Task: estimate the r2SCAN meta-GGA result for an O atom (bonded to 3 Ga; 2.58 Å from the defect) at an O vacancy holding two H (charge +2; as one H on metal and a hydroxyl; the missing O was bonded to 3 Ga; nearest metals Ga at 1.6 Å, Ga at 2.0 Å, Ga at 2.7 Å, Ga at 3.4 Å and Ga at 3.4 Å) in amorphous Ga-Zn oxide (Ga:Zn = 2:1) (remark: not checked against measurements; a learned potential made the glass; includes a lasting rearrangement of the glass; without the cell's charged background, about 0.2 eV higher per unit of positive charge; with the core hole its sign may differ).
Answer: initial-state O 1s binding-energy shift (relative to its element's mean in the defect-free film) 0.18 eV and initial-state O 1s binding-energy shift (relative to the same atom without the defect) 0.06 eV

Task: estimate the r2SCAN meta-GGA result for an O atom (bonded to 1 In and 2 Ga; 2.81 Å from the defect) at interstitial H (charge +1; as a hydroxyl; nearest metals Zn at 2.6 Å, In at 2.6 Å, In at 2.7 Å, Ga at 3.3 Å and Ga at 3.6 Å) in amorphous InGaZnO₄ with a low mass density of 4.75 g cm⁻³ (remark: not checked against measurements; a learned potential made the glass; includes a lasting rearrangement of the glass; without the cell's charged background, about 0.2 eV higher per unit of positive charge; with the core hole its sign may differ).
Answer: initial-state O 1s binding-energy shift (relative to its element's mean in the defect-free film) -0.33 eV and initial-state O 1s binding-energy shift (relative to the same atom without the defect) 0.20 eV

Q: What does r2SCAN meta-GGA give for an O atom (bonded to 2 In and 2 Zn; 3.14 Å from the defect) at an O vacancy holding two H (charge 0; as two H on metals; the missing O was bonded to 4 In; nearest metals In at 1.9 Å, In at 2.2 Å, In at 2.4 Å, In at 2.4 Å and Ga at 3.4 Å) in amorphous mixed oxide of indium, gallium and zinc in the atomic proportions 3:1:2 (remark: not checked against measurements; a learned potential made the glass; with the core hole its sign may differ)?
A: The initial-state O 1s binding-energy shift (relative to its element's mean in the defect-free film) is 0.10 eV and the initial-state O 1s binding-energy shift (relative to the same atom without the defect) is -0.12 eV.

Q: What does r2SCAN meta-GGA give for an O atom (bonded to 3 In; to 3 In and 1 Zn without the defect; 3.59 Å from the defect) at interstitial H (charge -1; as a hydroxyl; nearest metals Zn at 2.3 Å, Ga at 2.5 Å, In at 2.7 Å, In at 2.7 Å and In at 2.7 Å) in amorphous mixed oxide of indium, gallium and zinc in the atomic proportions 3:2:1 (remark: not checked against measurements; a learned potential made the glass; it may ionize in a larger cell; metals trap two of the electrons, and in HSE06 such forms are almost never as stable as charge +1; includes a lasting rearrangement of the glass; without the cell's charged background, about 0.2 eV higher per unit of positive charge; with the core hole its sign may differ)?
A: The initial-state O 1s binding-energy shift (relative to its element's mean in the defect-free film) is -0.91 eV and the initial-state O 1s binding-energy shift (relative to the same atom without the defect) is -0.75 eV.

Q: What does r2SCAN meta-GGA give for an O atom (bonded to 2 In and 2 Ga; 3.66 Å from the defect) at an O vacancy holding one H (charge +1; as H on metal; the missing O was bonded to 2 In, 1 Ga and 1 Zn; nearest metals Ga at 2.0 Å, Zn at 2.2 Å, In at 2.4 Å, In at 2.6 Å and In at 2.8 Å) in amorphous mixed oxide of indium, gallium and zinc in the atomic proportions 4:1:1 (remark: not checked against measurements; a learned potential made the glass; without the cell's charged background, about 0.2 eV higher per unit of positive charge; with the core hole its sign may differ)?
A: The initial-state O 1s binding-energy shift (relative to its element's mean in the defect-free film) is -0.03 eV and the initial-state O 1s binding-energy shift (relative to the same atom without the defect) is 0.08 eV.

Task: estimate the r2SCAN meta-GGA result for an O atom (bonded to 1 In and 3 Zn; 3.14 Å from the defect) at an O vacancy (charge 0; the missing O was bonded to 2 In and 2 Zn; nearest metals In at 1.5 Å, Zn at 1.9 Å, In at 2.6 Å, Zn at 3.0 Å and Zn at 3.0 Å) in amorphous In-Zn-O with In:Zn = 1:2 (remark: not checked against measurements; a learned potential made the glass; with the core hole its sign may differ).
Answer: initial-state O 1s binding-energy shift (relative to its element's mean in the defect-free film) 0.33 eV and initial-state O 1s binding-energy shift (relative to the same atom without the defect) 0.01 eV

Task: estimate the r2SCAN meta-GGA result for an O atom (bonded to 2 In and 1 Zn; 3.52 Å from the defect) at an O vacancy holding one H (charge -1; as H on metal; the missing O was bonded to 2 In and 1 Zn; nearest metals Ga at 1.1 Å, Zn at 1.8 Å, Zn at 2.0 Å, In at 3.3 Å and Zn at 3.4 Å) in amorphous In-Ga-Zn oxide (In:Ga:Zn = 3:1:1) (remark: not checked against measurements; a learned potential made the glass; it may ionize in a larger cell; metals trap two of the electrons, and in HSE06 such forms are almost never as stable as charge +1; without the cell's charged background, about 0.2 eV higher per unit of positive charge; with the core hole its sign may differ).
Answer: initial-state O 1s binding-energy shift (relative to its element's mean in the defect-free film) -0.35 eV and initial-state O 1s binding-energy shift (relative to the same atom without the defect) 0.07 eV

Task: estimate the r2SCAN meta-GGA result for an O atom (bonded to 2 In and 1 Ga; 3.15 Å from the defect) at interstitial H (charge +1; as a hydroxyl; nearest metals Ga at 2.4 Å, In at 2.5 Å, Zn at 2.6 Å, In at 2.6 Å and Zn at 3.0 Å) in amorphous mixed oxide of indium, gallium and zinc in the atomic proportions 2:1:1 (remark: not checked against measurements; a learned potential made the glass; without the cell's charged background, about 0.2 eV higher per unit of positive charge; with the core hole its sign may differ).
Answer: initial-state O 1s binding-energy shift (relative to its element's mean in the defect-free film) 0.10 eV and initial-state O 1s binding-energy shift (relative to the same atom without the defect) -0.07 eV